r²SCAN predicts that the (001) surface of ScNiAl (Cmcm) (no spin) has a work function φ of 3.2 eV.
r²SCAN predicts that the (1 0 1) surface of LaNiIrAs2 (#129) (spin polarization neglected) has a work function φ of 4.4 eV.
r²SCAN+rVV10 gives the (0001) surface of Hf16Ta4TlC16Sb8 (#164) a work function φ of 3.6 eV.
r²SCAN predicts that the (1 0 0) surface of Ca4Sb3 (#220) has a work function φ of 3.0 eV.
r²SCAN gives the (10-17) surface of Lu2CuAl3 (#166) a work function φ of 3.5 eV.
LDA predicts that the (10-1) surface of Mg3Cu2 (C2/m) has a work function φ of 3.4 eV.
r²SCAN predicts that the (10-10) surface of TaWC2 (#194) has a work function φ of 4.9 eV.
r²SCAN+rVV10 predicts that the (0001) surface of NaNiPtSi3 (P-3m1) (no spin) has a work function φ of 2.8 eV.
r²SCAN predicts that the (0 0 1) surface of TiRe2FeAl2 (#12) has a work function φ of 4.5 eV.
r²SCAN gives the (10-11) surface of ε-trinickel nitride (spin polarization neglected) a work function φ of 4.5 eV.
r²SCAN predicts that the (5 1 0) surface of Hf11N15 (#12) has a work function φ of 4.0 eV.
PBEsol gives the (20-21) surface of ScRu3Be2Al6 (P6/mmm) a work function φ of 4.5 eV.